Computed values

compound & symmetry & case & functional & remark & result & experimental value \\
\hline
Rb2VF2Cl4 & C2/m & S_{Cl} (site 1 of 2), 1 out of 16 & DFT (PBEsol) & - & net μ_spin per cell 3 Bohr magnetons; largest local magnetic moment (spin contribution) 0.762 Bohr magnetons & - \\
Ca2Pd6Sb3(10-10) slab & P-62m & 6.6 Å thick film & optB88-vdW & doubtful: it includes the strain energy of another functional's geometry & surface formation energy 0.85 J/m^2 & - \\
K2NaSbO4(100) slab & I-4 & 15.3 Å thick film & HISS+SOC & - & E_vac − E_CBM 2.79 eV & - \\
UCu2As2(11-20) slab & P-3m1 & 8.0 Å thick film & rVV10 & - & mean density of states in a window of roughly ±0.2 eV centred on EF 0.725 states/eV per atom; spin polarisation in the vicinity of the Fermi level 95.34 %; largest local magnetic moment (spin contribution) 2.125 Bohr magnetons & - \\
Ru2GeSi(110) slab & Fm-3m & 4.2 Å thick film & r2SCAN meta-GGA & - & work function φ 4.74 eV & - \\
In2CdGeSe4 & I-42m & - & MACE-MPA-0 (machine-learned potential) & - & ω_max(Γ) of the simulation cell 246.6 cm-1 & - \\
CrRu2Sn & R-3m & Fe substituting for Cr, 1 in 8 & r2SCAN meta-GGA & - & spin polarisation in the vicinity of the Fermi level 15.37 %; net μ_spin per cell 2.48 Bohr magnetons; largest local magnetic moment (spin contribution) 3.436 Bohr magnetons & - \\
TlCuF3 & I4/mcm & v_{F}^{0} (2-fold site), 30 atoms per supercell & DFT (PBEsol) & - & mean density of states in a window of roughly ±0.4 eV centred on EF 0.316 states/eV per atom & - \\
HfTiCu & I4mm & (110) surface, 10.7 Å film & vdW-DF2 & - & mean density of states in a window of roughly ±0.2 eV centred on EF 1.148 states/eV per atom & - \\
GeTe (germanium telluride) & P4/m & (110) facet, 13.8 Å thick film & vdW-DF3-opt2 & doubtful & work function φ 4.68 eV & GeTe (R3m): work function 4.8 eV (2e+20 carriers per cm³, p-type, from Al-Al2O3-GeTe junction, tunnelling) \\
Pb4SnSTe4(010) slab & Cm & 9.1 Å thick film & HSE06 hybrid DFT & - & IP 4.91 eV & - \\
TiSe2O6 & R3 & Sc_{Ti}, 1 out of 4 & mTASK & - & calculated largest energy gap near the Fermi level 3.215 eV; calculated energy gap between occupied and unoccupied states 0.000 eV & - \\
IrRhZnAl & P-43m & - & HSE06 hybrid DFT & - & ΔHf -0.90 eV atom⁻¹ & - \\
BaPd2Ga & R-3m & (11-20) surface, 13.1 Å film & r2SCAN meta-GGA & - & work function φ 3.10 eV & - \\
Hf3ZrN3(11-20) slab & R3m & 8.0 Å thick film & r2SCAN meta-GGA & - & surface formation energy 2.49 J/m^2 & - \\
LaNi2GeN & C2/c & v_{N}^{0}, 30 atoms per supercell & DFT (PBEsol) & - & mean density of states in a window of roughly ±0.4 eV centred on EF 0.616 states/eV per atom & - \\
Ba2Ir3O8(110) slab & C2/m & 11.1 Å thick film & r2SCAN meta-GGA & - & mean nearest-neighbour distance 2.053 angstrom; slab thickness d between the centres of the outermost atoms 9.960 angstrom; minimum atomic pair distance r_min 1.802 angstrom & - \\
BaVS3 (barium vanadium sulfide) & Cmc2_1 & - & HSE06 hybrid DFT & doubtful & calculated band gap 0.31 eV & - \\
tiemannite (mercury selenide) & - & Be_{Hg}, 1 out of 16 & HSE06 hybrid DFT & - & substitution energy -0.78 eV & - \\
La2Zn7Ga & P-4m2 & v_{Zn}^{0} (site 4 of 5), 30-atom host supercell, chemical potentials taken from the elemental phases & HSE06 hybrid DFT & doubtful: it includes the strain energy of another functional's geometry & defect formation enthalpy ΔHf 1.26 eV & - \\
epsilon-gallium selenide & - & Pt_{Se} (site 2 of 2), x_Pt = 25% & HSE06 hybrid DFT & - & calculated energy gap between occupied and unoccupied states 0.000 eV & - \\
YSc2Cu & Cmcm & Cu_{Sc}^{0}, 32 atoms per supercell & DFT (PBEsol) & - & mean density of states in a window of roughly ±0.4 eV centred on EF 1.171 states/eV per atom & - \\
Ni2GeO4 (nickel germanate) & Fd-3m & Au_{Ge}, 1 out of 4 & r2SCAN meta-GGA & doubtful & cell length a 8.289 angstrom; ⟨d⟩ from the doped site to its 4 NNs 2.092 angstrom; relative change in volume per atom 2.441 % & - \\
KTaO3 & Pm-3m & Se substituting for O, 1 in 24 & GW (G0W0 from r²SCAN) & - & calculated largest energy gap near the Fermi level 2.942 eV; calculated energy gap between occupied and unoccupied states 2.942 eV & undoped KTaO3 (perovskite, Pm-3m): band gap 3.5 eV (approximate) \\
Pb2O3 & Pnma & (001) surface, 11.7 Å film & HISS & doubtful: the cells may differ in a second way, such as a distortion that only some of them made, so their differences needn't come from the stated change & E_vac − E_CBM 3.49 eV & - \\
Ti3Ir2NiGaSi2 & Amm2 & - & MACE-MPA-0 (machine-learned potential) & - & volume per atom 14.2 Å3/atom & - \\
BaSrHfS4 & P2_1/m & - & HSE06 hybrid DFT & - & volume per atom 29.3 Å3/atom & - \\
MgZnSSe & Cm & Cu_{Zn} (next to 1 S and 3 Se), 1 out of 8 & SCAN+rVV10 & - & calculated largest energy gap near the Fermi level 1.750 eV; calculated energy gap between occupied and unoccupied states 0.000 eV & - \\
HfTa4Nb2C7 & P-1 & - & HISS & - & mean density of states in a window of roughly ±0.4 eV centred on EF 0.232 states/eV per atom & - \\
Zr6AuAg(100) slab & I4/mmm & 9.0 Å thick film & DFT (PBEsol) & - & surface formation energy 1.77 J/m^2 & - \\
La3PAs2(010) slab & Immm & 12.1 Å thick film & r2SCAN meta-GGA & doubtful: the gap is so narrow that the bands may be crossed or inverted & calculated band gap 0.10 eV & - \\
ZrSe2Br2 & P-1 & - & SCAN+rVV10 & - & reciprocal of the direction-averaged inverse hole effective mass 1.683 m₀ & - \\